DFT results

CoNiRu₄Ta₂ (P4/mmm), -3% uniaxial strain along [001], other dimensions held by CHGNet 0.3.0 (machine-learned potential) (remark: doubtful: it relaxed to a cell whose proportions differ from the given one's by over 8%) => energy relative to the unstrained cell 12.99 meV/atom, uniaxial stress, positive in tension -10.58 GPa